Simulation summary

[GGA-PBEsol] monoclinic Ga3AlN3P in Cm, -1% strain applied along the [001] axis: lattice constant a = 12.30 Å, lattice constant b = 3.342 Å, lattice constant c = 5.690 Å, density = 4.907 g/cm³, mean distance to the nearest neighbour = 1.992 Å, shortest distance from Al to its first shell of neighbours = 1.939 Å
[GGA-PBE] tetragonal MgTe3 in P-421m: formation energy = -0.25 eV/atom
[MACE-MPA-0 (machine-learned potential)] cubic CaLaMn2O6 in Fm-3m: lowest optical phonon at the zone centre (negative if imaginary) = -204.6 cm⁻¹
[LDA] monoclinic SnMoTe4 in P2/m (remark: doubtful: it includes the strain energy of another functional's geometry): formation energy = -0.08 eV/atom